Simulation summary

Q: What does r2SCAN molecular dynamics give for the recoil ejection of HfBr2 from the surface of monoclinic HfO2(-111), initially bare, with O replaced by 2 Br at 3.1 per nm² (collective outward surface-normal recoil of 30.62 eV on HfBr2 with its co-shared ligands, 4 Hf-O and 3 Br-Hf substrate bonds, Hf 2.50 Å below the highest atom, 1.31 nm² cell, 0 K, one trajectory, ejecta = kicked atoms and ligands that came along, less those that separated)?
A: The rise of the leaving fragment at t = 13.89 fs is 0.57 Å, the rise of the leaving fragment at t = 25.18 fs is 1.01 Å, the rise of the leaving fragment at t = 39.43 fs is 1.52 Å, the rise of the leaving fragment at t = 54.51 fs is 2.02 Å, the rise of the leaving fragment at t = 70.46 fs is 2.50 Å and the rise of the leaving fragment at t = 90.18 fs is 3.03 Å.

Q: What does r2SCAN molecular dynamics give for the recoil ejection of InF from the surface of fluorinated bixbyite In2O3(111), with 10.1 F per nm² (In at z_top − 1.32 Å (z_top = highest atom), InF kicked as one unit along the outward normal with its shared ligands, bonded to the surface via 2 In-O, 3 In-F and 1 F-In, A = 1.78 nm², T = 0 K, 11.77 eV recoil, single trajectory, fragment = kicked atoms + ligands that went with them − any that came off)?
A: The rise of the leaving fragment at t = 14.14 fs is 0.57 Å, the rise of the leaving fragment at t = 26.03 fs is 1.01 Å, the rise of the leaving fragment at t = 41.62 fs is 1.54 Å, the rise of the leaving fragment at t = 57.14 fs is 2.02 Å, the rise of the leaving fragment at t = 75.17 fs is 2.50 Å and the rise of the leaving fragment at t = 95.58 fs is 3.00 Å.